DFT results

Formula & Symmetry & Method & Formation energy per atom [eV atom⁻¹] \\
\hline
LaYSc6 & P-6m2 & r2SCAN & 0.05 \\
orthorhombic Sn3Sb2Te & Fddd, no. 70 & r2SCAN+rVV10 & -0.08 \\
SrMgZn & P-62m & r2SCAN & -0.16 \\
tetragonal HfMoGa6 & P4/mmm, no. 123 & r2SCAN & -0.25 \\
orthorhombic La4IrTe3 & Cmmm, no. 65 & r2SCAN+rVV10 & -1.56 \\
cubic ZrFeCoGa & F-43m, no. 216 & r2SCAN & -0.25 \\
orthorhombic Y3MnS6 & Cmc2_1, no. 36 & r2SCAN & -1.95 \\
monoclinic CoAmO3 & C2/m, no. 12 & r2SCAN+U & -2.15 \\
monoclinic CsPuCl5 & C2/c, no. 15 & r2SCAN+rVV10 & -2.22 \\
rhombohedral Na3NiRh3S8 & R-3m, no. 166 & r2SCAN & -0.82 \\
LiZnRhF6 & P42nm & r2SCAN & -2.40 \\
orthorhombic Pb2PdF6 & Cmce, no. 64 & r2SCAN & -2.19 \\
tetragonal Ca2Cu3AgAl4 & P-4m2, no. 115 & r2SCAN & -0.26 \\
monoclinic PdUS4 & P2/m, no. 10 & r2SCAN+rVV10 & -0.94 \\
monoclinic Cs3NdPm2S6 & C2/m, no. 12 & r2SCAN+rVV10 & -2.14 \\
trigonal SrVSbO6 & P-31c, no. 163 & r2SCAN & -2.37 \\
rhombohedral CsGdSe2 & R-3m, no. 166 & r2SCAN+rVV10 & -2.01 \\
rhombohedral Tl3Dy3HfS8 & R-3m, no. 166 & r2SCAN+rVV10 & -1.74 \\
C6H14N4O6Zn & P-1 & r2SCAN+rVV10 & -0.67 \\
triclinic Ag2Ga12Te19 & P1, no. 1 & r2SCAN+rVV10 & -0.30 \\
rhombohedral Ag7SiF12 & R-3, no. 148 & r2SCAN & -1.71 \\
orthorhombic CoNi14Cu & Amm2, no. 38 & r2SCAN & 0.03 \\
orthorhombic HoNiSn & Pnma, no. 62 & r2SCAN & -0.71 \\
triclinic CsTlGeSe2S & P-1, no. 2 & r2SCAN+rVV10 & -0.79 \\